DFT results

monoclinic Bi3AsS3 (P21/m, No. 11) | r2SCAN+rVV10 | electron mass within layers: 0.13 m_e | electron density of states mass: 0.27 m_e | effective density of conduction states at 300 K: 3.5e+18 per cm³ | distance to the next conduction band: 0.21 eV | hole mass: 0.17 m_e | hole mass within layers: 0.12 m_e
monoclinic MgRh3O6 (P2/m, No. 10) | r²SCAN | magnetisation: 0.041 T | spin polarisation at Fermi level: -79 %